Crystal  Functional  Remark  log10(kf/s⁻¹) at 200 °C, per site at unit coverages  log10(kf/s⁻¹) at 300 °C, per site at unit coverages  log10(kf/s⁻¹) at 400 °C, per site at unit coverages
the reaction Rh(CH2CHCHCH2)(Cp)* + O* → Rh(CH2CHCHCH2)* + cyclo[CH(O)CHCHCHCH]* on Rh(100)  harmonic transition-state theory on rev-vdW-DF2  this method missed its lab check on barriers; an adsorbate's ring lies on the surface, and has nearly left its metal; only an estimate, as no saddle converged  -4.7  -1.6  0.5